Compound, Space group, Case, Functional, Remark, Result
4H-carborundum, -, "Be substitutional on C, quasi-cubic C site, spin moment 1 μB in charge state +3 and 0 μB in charge state +2", hybrid DFT (HSE06), "it has rearranged away from the named sites; from an extrapolated curve; such barriers missed their lab check, and real ones can be far lower", classical capture barrier from the configuration-coordinate curves (electron capture at charge +3) 1.13 eV
monoclinic hafnium dioxide, P21/c, "interstitial H atom adjacent to a C substitutional on O, O site with Hf coordination number 4 and average bond distance 2.20 Å, supercell moment 1 μB for charge 0, 0 μB for charge -1, metastable atomic arrangement for charge 0", DD-r2SCAN, "one charge is never the lowest (negative U); such barriers missed their lab check, and real ones can be far lower", classical capture barrier from the configuration-coordinate curves (electron capture at charge 0) 1.27 eV; Marcus capture barrier (electron capture at charge 0) 1.28 eV
β-Si3N4, P63/m, "interstitial Ir, net spin 1 μB at charge 0 and 0 μB at charge -1", DD-r2SCAN, "from an extrapolated curve; such barriers missed their lab check, and real ones can be far lower", classical capture barrier from the configuration-coordinate curves (hole capture at charge -1) 1.49 eV
low quartz (silicon(IV) oxide), -, "F substitutional on O, net magnetization 0 μB (q = +1), 1 μB (q = 0)", hybrid DFT (HSE06), "one charge is never the lowest (negative U); one vibration describes it poorly; such barriers missed their lab check, and real ones can be far lower", classical capture barrier from the configuration-coordinate curves (hole capture at charge 0) 1.48 eV
zinc-blende SiGe, F-43m, "Ni on Si's site, an ordered alloy, net spin 2 μB at charge 0 and 1 μB at charge -1", HISS, "the same atoms are lower as another defect; the spin is unsure; from an extrapolated curve; such barriers missed their lab check, and real ones can be far lower", classical capture barrier from the configuration-coordinate curves (hole capture at charge -1) 0.36 eV
baddeleyite (zirconium oxide), -, "interstitial F atom, overall spin moment 1 μB when the defect charge is 0, 0 μB when it is -1, metastable arrangement when it is -1", hybrid DFT (HSE06), "the host also self-traps holes; from an extrapolated curve; such barriers missed their lab check, and real ones can be far lower", classical capture barrier from the configuration-coordinate curves (hole capture at charge -1) 0.01 eV
diamond cubic elemental silicon, Fd-3m, "substitutional Co, net magnetization 1 μB (q = 0), 2 μB (q = -1)", DD-r2SCAN, "may be a broken-symmetry spin state; from an extrapolated curve; such barriers missed their lab check, and real ones can be far lower", classical capture barrier from the configuration-coordinate curves (electron capture at charge 0) 0.45 eV; classical capture barrier from the configuration-coordinate curves (hole capture at charge -1) 0.51 eV
wurtzite GaN, P63mc, "Sc on Ga's site next to interstitial H, net spin 1 μB at charge 0 and 0 μB at charge -1", DD-r2SCAN, "one charge is never the lowest (negative U); the pair isn't bound at some charges; such barriers missed their lab check, and real ones can be far lower", classical capture barrier from the configuration-coordinate curves (electron capture at charge 0) 0.11 eV; Marcus capture barrier (electron capture at charge 0) 0.20 eV; Marcus capture barrier (hole capture at charge -1) 0.17 eV